First-principles data

According to DFT (PBEsol), IrRu (P6̄m2, hexagonal) ((0001) biaxial strain, ε = -1%) has a lattice parameter a of 2.681 angstrom, a lattice parameter c of 4.331 angstrom, a ρ of 18.07 g/cm^3, a mean NN distance of 2.662 angstrom, a min. Ru–1NN distance of 2.662 angstrom and a first-shell Ru bond distance (max.) of 2.681 angstrom.

According to DFT-LDA, AgCoCu₂ (Pmm2, orthorhombic) (ε_[001] = -0.8%, uniaxial) has a DOS within ~0.2 eV of EF of 0.904 states/eV per atom, an average band velocity magnitude at EF of 2.878 10⁵ m/s, a spin polarization near the Fermi level of -60.35 % and a largest local magnetic moment (spin contribution) of 1.424 Bohr magnetons.